DFT results

| Compound | System | Functional | Remark | Result |
|---|---|---|---|---|
| slab model of the orthorhombic Pca21 HfO2 (010) surface (free-standing, 6 cation layers) | polar c axis, 2 O replaced with F (2 F per O) on each face of a 26 Å² surface cell | r²SCAN on r²SCAN+rVV10 geometries | not checked against measurements; the bare film is only metastable; it may have no barrier to the lower form; only metastable | reaction energy relative to the bare film per O replaced by 2 F, consuming HF and releasing H2O (negative if favorable) -2.690 eV |
| slab model of the orthorhombic Pca21 ZrO2 (011) surface (free-standing, 8 cation layers) | polarization along c, per 38 Å² cell: 1 H2O on each side, 1 H⁺ removed from the positive side and added to the negative side | r²SCAN+rVV10 | not checked against measurements; the bare film is only metastable | E_ads(H2O) per cell vs. the bare slab (negative = favourable) -4.485 eV |
| slab model of the orthorhombic Pca21 Hf0.5Zr0.5O2 (100) surface (free-standing, 6 cation layers) | polar axis: c, ordering: alternate Hf and Zr planes, adsorbate loading per face: 1 H2O per 26 Å² | r²SCAN on r²SCAN+rVV10 geometries | the same calculation in r2SCAN+rVV10 missed its lab check; the bare film is only metastable | average adsorption energy E_ads per H2O molecule, referenced to the clean slab (negative if favourable) -1.900 eV |